DFT results

crystal & system & method & remark & ΔE‡ from the separately adsorbed reactants [eV] \\
\hline
reaction Ru(cymene)(chd)* + O* → Ru(cyclo[CH2CHCHCHCHCH])(cymene)* + OH* on Ru(10-11) & chd: 1,3-cyclohexadiene, cymene: p-cymene & RPBE//rev-vdW-DF2 & - & 2.13 \\
the reaction acac* + O* → CH3C(O)CHC(CH2)O* + OH* on Mo(321) & acac: acetylacetonate & rev-vdW-DF2 & this method missed its lab check & 1.26 \\